γ-TaNO, +1.6% equibiaxial strain in (001), other strain components zero
functional: DFT (r2SCAN)
electron effective mass: 1.25 m_e